{"compound": "GeTe", "space_group": "R-3m, no. 166", "method": "DFT (LDA)", "near-Fermi-level density of states (DOS, window half-width ≈ 0.4 eV) [states/eV per atom]": 0.130, "relative energy vs. the R3m polymorph [meV/atom]": 8.79}
{"compound": "Cd3Zn2Sn", "space_group": "P4/mmm, no. 123", "method": "DFT-PBEsol", "near-Fermi-level density of states (DOS, window half-width ≈ 0.4 eV) [states/eV per atom]": 0.340, "highest zone-center phonon frequency of the computed cell [1/cm]": 137.7}
{"compound": "Hf2Ta3VC4", "space_group": "C2, no. 5", "method": "MS-B86bl", "near-Fermi-level density of states (DOS, window half-width ≈ 0.4 eV) [states/eV per atom]": 0.327, "mixing energy relative to HfV2C2 and HfTa2C2 in the Immm structure [meV/atom]": 17.09}
{"compound": "MgY3Ga2", "space_group": "P4/mmm", "method": "DFT-PBEsol", "near-Fermi-level density of states (DOS, window half-width ≈ 0.4 eV) [states/eV per atom]": 0.671}
{"compound": "Ti3P4", "space_group": "Pnma, no. 62", "method": "DFT (r2SCAN)", "near-Fermi-level density of states (DOS, window half-width ≈ 0.4 eV) [states/eV per atom]": 0.422}
{"compound": "Ba2In6BiSb", "space_group": "Amm2", "method": "hybrid DFT (HSE06)", "near-Fermi-level density of states (DOS, window half-width ≈ 0.4 eV) [states/eV per atom]": 0.372, "mixing energy relative to BaIn3Bi and BaIn3Sb in the I4mm structure [meV/atom]": 0.332}
{"compound": "FeRh3Ga2", "space_group": "P4/mmm, no. 123", "method": "DFT (r2SCAN)", "near-Fermi-level density of states (DOS, window half-width ≈ 0.4 eV) [states/eV per atom]": 0.435, "spin polarisation in the vicinity of the Fermi level [%]": -43.07, "highest zone-center phonon frequency of the computed cell [1/cm]": 264.1, "maximum local spin moment [μ_B]": 3.431}
{"compound": "Mn4Fe2AlPb", "space_group": "I4/mmm, no. 139", "method": "WC", "near-Fermi-level density of states (DOS, window half-width ≈ 0.4 eV) [states/eV per atom]": 0.950, "spin polarisation in the vicinity of the Fermi level [%]": 5.17, "maximum local spin moment [μ_B]": 2.126}
{"compound": "TaNb2N3", "space_group": "P31m, no. 157", "method": "r2SCAN+SOC", "near-Fermi-level density of states (DOS, window half-width ≈ 0.4 eV) [states/eV per atom]": 0.295}
{"compound": "MnReIr10", "space_group": "C2/m", "method": "DFT-PBEsol", "remark": "doubtful: it relaxed to a cell whose proportions differ from the given one's by over 8%", "near-Fermi-level density of states (DOS, window half-width ≈ 0.4 eV) [states/eV per atom]": 0.838, "spin polarisation in the vicinity of the Fermi level [%]": 12.85, "highest zone-center phonon frequency of the computed cell [1/cm]": 230.9, "maximum local spin moment [μ_B]": 2.371, "mixing energy relative to MnIr5 and ReIr5 in the Cmmm structure [meV/atom]": -2.594}
{"compound": "Ca3In6Bi2Sb", "space_group": "C2/m, no. 12", "method": "r2SCAN+SOC", "near-Fermi-level density of states (DOS, window half-width ≈ 0.4 eV) [states/eV per atom]": 0.412}
{"compound": "CaAgIn2", "space_group": "Cmcm", "method": "DFT (r2SCAN)", "near-Fermi-level density of states (DOS, window half-width ≈ 0.4 eV) [states/eV per atom]": 0.311, "highest zone-center phonon frequency of the computed cell [1/cm]": 173.0}
{"compound": "VW", "space_group": "Pm-3m, no. 221", "method": "DFT (LDA)", "near-Fermi-level density of states (DOS, window half-width ≈ 0.4 eV) [states/eV per atom]": 0.816}
{"compound": "Au2InO4", "space_group": "I41/a, no. 88", "system": "with the lattice vectors of Cu2InO4", "method": "optB88-vdW", "near-Fermi-level density of states (DOS, window half-width ≈ 0.4 eV) [states/eV per atom]": 0.411}
{"compound": "Y4Co4SiGe3", "space_group": "I4mm, no. 107", "method": "DFT-PBEsol", "near-Fermi-level density of states (DOS, window half-width ≈ 0.4 eV) [states/eV per atom]": 0.897, "G_VRH [GPa]": 58.75, "Young's modulus (Voigt–Reuss–Hill average) [GPa]": 148.2, "highest zone-center phonon frequency of the computed cell [1/cm]": 354.1, "mixing energy relative to YCoSi and YCoGe in the P4/nmm structure [meV/atom]": 0.839, "Poisson's ratio from the Hill-averaged bulk and shear moduli": 0.262}
{"compound": "BaZn2GaSn", "space_group": "Fmm2, no. 42", "method": "optB88-vdW", "near-Fermi-level density of states (DOS, window half-width ≈ 0.4 eV) [states/eV per atom]": 0.338}